DFT results

When ErPtSi (Pnma) is calculated with r2SCAN meta-GGA, the density of states at the Fermi energy including spin-orbit interaction is 0.40 per eV per atom.
We ran r2SCAN meta-GGA on B$_{4}$Ca$_{2}$Ir$_{2}$Rh$_{3}$ (#69) and found that its density of states at the Fermi energy including spin-orbit interaction is 0.33 per eV per atom and its E$_{coh}$ with spin-orbit coupling is 5.94 eV per atom.
We ran r2SCAN meta-GGA on Ag$_{3}$AuLa$_{2}$ (#25) and found that its density of states at the Fermi energy including spin-orbit interaction is 0.73 per eV per atom.
We ran r2SCAN meta-GGA on BiF$_{6}$Pd (#225) and found that its density of states at the Fermi energy including spin-orbit interaction is 0.21 per eV per atom.